{"compound": "Al₂Zn₃N₄", "space_group": "C2/c, no. 15", "method": "r2SCAN meta-GGA", "mean distance from Zn to its 6 nearest neighbours [Å]": 2.512}
{"compound": "CdZnMg₂Cl₈", "space_group": "P-1, no. 2", "method": "PBE+D3(BJ)", "mean distance from Zn to its 6 nearest neighbours [Å]": 2.492}